Formula	Symmetry	Case	Theory	Result	experimental value
rock-salt CaSe	Fm3̄m	-	r2SCAN+rVV10	hull distance 0.0 meV per atom; cohesion energy 4.79 eV atom⁻¹; ρ 3.83 g cm⁻³	cohesive energy 776 kJ/mol (heats of formation), density 3.8 g/cm³ (cubic, 298 K)
rhombohedral La₆O₁₂Rh	R3̄	at 600 kelvin	DFT (r2SCAN)	lattice thermal conductivity (κ_l) along [100] 1.9 W m-1 K-1; κ_L along b 1.9 W m-1 K-1; phonon thermal conductivity parallel to c 2.3 W m-1 K-1	-
tetragonal B₄Li₂O₇	I4₁cd	at 300 kelvin	DFT (r2SCAN)	third-order anharmonic force in classically sampled thermal configurations as a percent of the harmonic force 11; percentage contribution of four-phonon processes to the scattering of heat-carrying phonons 11; wave-like tunneling share of κ_L in percent 26	-
monoclinic O₃SiSn	P2/c	at 600 kelvin	DFT (r2SCAN)	phonon thermal conductivity 0.93 W m-1 K-1; lattice thermal conductivity κ_pure of isotopically pure material 0.94 W m-1 K-1; lattice thermal conductivity at a grain size of 100 nm 0.91 W m-1 K-1; lattice contribution to the thermal diffusivity 0.38 mm²/s; constant-volume heat capacity 2.47 MJ/(m³ K); mode-heat-capacity-weighted average anharmonic linewidth as a percentage of frequency 7.9	-
CuAu-I ordered In₀.₅Ga₀.₅As	-	electrons as charge carriers	HSE06 + SOC	Seebeck coefficient at room temperature and a carrier concentration of 1e+18 cm⁻³ -122 uV/K; Seebeck coefficient at room temperature and a carrier concentration of 1e+19 cm⁻³ -37 uV/K	-
monoclinic O₁₁Te₄Y₂	C2/c	-	DFT (r2SCAN)	enthalpy of formation -2.00 eV atom⁻¹	-
orthorhombic Ba₂CaOSb₂Sr	Immm	-	r2SCAN+rVV10	rms displacement of Ca along the a axis at 298 K 0.104 Å; rms displacement of Ca along the b axis at 298 K 0.101 Å; square root of the c-axis mean-square displacement (MSD) of Ca at 298 K 0.110 Å; rms displacement of Sb along the a axis at 298 K 0.093 Å; rms displacement of Sb along the b axis at 298 K 0.099 Å; square root of the c-axis mean-square displacement (MSD) of Sb at 298 K 0.096 Å	-
orthorhombic ordered Sr₀.₂₅Ca₀.₇₅Te	Cmmm	-	r2SCAN+rVV10	1D u_rms(Sr) at 0 K 0.044 Å; 1D u_rms(Ca) at 0 K 0.055 Å; 1D u_rms(Te) at 0 K 0.040 Å	-
monoclinic AsP₃	Pm	-	r2SCAN+rVV10	highest phonon frequency ω_max 407 1/cm; first moment of the normalized phonon density of states 232 1/cm; Debye temperature from the mean lattice vibrational frequency 445 K; largest frequency gap in the phonon band structure 0 1/cm; zero-point energy 43.1 meV per atom; constant-volume specific heat capacity at 298 K 0.528 J/(g K)	-
tetragonal CuMnO₆Sb	P4₂nm	-	r2SCAN+U and HSE06	static k value 16.3	-
tetragonal Cl₄SrZn	I4₁/a	-	r2SCAN+rVV10	average vibrational frequency of the strontium atoms 110 1/cm; average vibrational frequency of the zinc atoms 151 1/cm; average vibrational frequency of the chlorine atoms 167 1/cm	-
triclinic GeK₂Se₃	P1̄	-	r2SCAN and r2SCAN+rVV10	highest polar longitudinal optical phonon frequency 334 1/cm	-
tetragonal Ge₂O₈ScTa	I4̄m2	-	DFT (r2SCAN)	powder d_eff 1.37 pm/V; d_max for E(2ω) ∥ E(ω) 1.87 pm/V; Miller's ratio 0.036 pm/V	-
epsilon-MoO₃	-	at 300 kelvin	r2SCAN+rVV10	phonon thermal conductivity 9.0 W m-1 K-1; lattice thermal conductivity κ_pure of isotopically pure material 9.1 W m-1 K-1; lattice thermal conductivity at a grain size of 100 nm 6.6 W m-1 K-1; lattice contribution to the thermal diffusivity 3.7 mm²/s; constant-volume heat capacity 2.42 MJ/(m³ K); mode-heat-capacity-weighted average anharmonic linewidth as a percentage of frequency 2.0	-
Ba2SnSbAs	P21/m	electrons	HSE06 + SOC	Seebeck coefficient at 600 K and a carrier concentration of 1e+18 cm⁻³ -236 uV/K; Seebeck coefficient at 600 K and a carrier concentration of 1e+19 cm⁻³ -233 uV/K; Seebeck coefficient at 600 K and a carrier concentration of 1e+20 cm⁻³ -92 uV/K	-
anti-Th3P4-type La₄Sb₃	-	-	PBEsol + SOC	superconducting gap parameter Δ 0.19 meV; relative spread of the superconducting gap 23 %; London penetration length 120 nm; coherence length 140 nm; renormalized Sommerfeld coefficient γ_0(1 + λ_ep) 30 mJ/(K² mol of formula units); electronic density of states N(E_F) for both spin directions 1.17 per eV per atom	-